rev-vdW-DF2 gives S in place of one Si atom 4.1 Å below the Si-terminated NbSi2(10-12) surface (remark: this method missed its lab check on pure metals) a substitution energy of S for Si (S referenced to gas-phase H2S minus H2, Si to solid Si) of 0.19 eV.
HSE06-D3(BJ)//r²SCAN+rVV10 gives the reaction O-H* + Hf(NMe2)4 → O-Hf(NMe2)3* + HNMe2 (Hf(NMe2)4 = tetrakis(dimethylamido)hafnium) at a full inhibitor layer of bis(dimethylamino)dimethylsilane (bound by SiMe2(NMe2)2 + H* → SiC4H12N* + C2H7N; 2.1 per nm²), less one molecule per cell, on a-SiO2 (4.1 OH/nm²) (1.45 nm² cell) (remark: not checked against measurements; from a constrained structure, not a true saddle; one patch of a glass that a learned potential made; the reference layer relaxed to a lower form; the slab has a lower form) an energy of the transition state with respect to the separated reactants of -0.67 eV and an Ea from the adsorbed state of 0.24 eV.
r²SCAN on r²SCAN+rVV10 geometries gives a free-standing (101) slab of tetragonal (P42/nmc) HfO2 with 6 cation layers (indexed on a 3.6 × 3.6 × 5.2 Å cell, 1×2 cell, bare, doped with 2 Al for Hf and 1 O vacancy per 89 Å² cell, dopants in the second cation layer) (remark: the same calculation in r2SCAN+rVV10 missed its lab check; the doped film is only metastable; the doped film is only metastable with the dopants in the middle) a ΔE_seg vs. mid-slab site (< 0 if segregation is favored) of -0.596 eV per Al.
RPBE on rescaled r²SCAN geometries gives a free-standing 0.21 nm thick (111) film of Cu (Fm-3m) (1 atomic layer) a g(EF), electronic density of states per atom at the Fermi level of 0.285 states/(eV atom).
RPBE//r²SCAN+rVV10 gives the reaction O-H* + Ti(OiPr)4 → O-Ti(OiPr)3* + iPrOH (first ligand exchange) on a-HfO2 with 6.7 OH/nm² (1.19 nm² cell) (remark: r2SCAN+rVV10 missed its lab check on barriers; one patch of a glass that a learned potential made) an overall kinetic barrier for reaction and desorption (largest cumulative climb between any state and a later one) of 0.98 eV.
ωB97M(2)//PBE0-D3(BJ) gives the gas-phase reaction InI3 + H2O → InI2(OH) + HI (remark: not checked against measurements) a ΔH_rxn at 298 K of 111.6 kJ/mol.
ωB97M-V//r²SCAN+rVV10 with a CCSD(T) cluster correction predicts that the etch step (*Ge)2(*GeH)SiH + HCl(g) → (*Ge)2SiHCl + *GeH2 (HCl breaking the Si-Ge dimer bond; Ge in place of three of the site's Si neighbours) on Si(100)-(2×1), with one H on each dimer atom (1.18 nm² cell) (remark: not checked against measurements) has a binding energy of the reactant on the surface before reaction (negative if bound) of -0.15 eV and an energy of reaction, separated reactants to product of -0.80 eV.
r2SCAN predicts that one N atom replacing one O atom in amorphous In-Ga-Zn oxide (In:Ga:Zn atomic ratio 3:1:2) (Fermi level at the conduction band minimum, against ½N2 and ½O2) (remark: a learned potential made the glass; not checked against measurements, and a related check on crystals missed) has a SD of E_form over sites (charge state +1) of 0.45 eV and a SD of E_form over sites (charge state -1) of 0.43 eV.